Computed values

Q: What does DFT-HSE06 give for a Cd-on-Si substitution in zinc blende Si₀.₅Ge₀.₅ (an ordered alloy, charge 0, spin 1, about C3v symmetry, nucleus: Ge with 4 Si at 2.40 to 2.41 Å, 3.81 Å from the atom with the most spin, mean of 6 alike) (remark: the ground state is unsure; probably depends on the cell's size; the isotropic part lacks core polarization)?
A: The a_iso(⁷³Ge) is -2.45 MHz and the ⁷³Ge axial hyperfine parameter b (defined by A∥ = a + 2b) is -1.09 MHz.